First-principles data

At the r2SCAN level, wurtzite AlN co-doped with Ga (8.33% of cation sites) and Y (8.33% of cation sites) (0 GPa, one Al40Ga4Y4N48 quasirandom supercell, spatially uniform +P to −P switching through P6_3/mmc) shows a half of the polarisation reversal 2P_s along the c-axis of 128.0 μC cm⁻².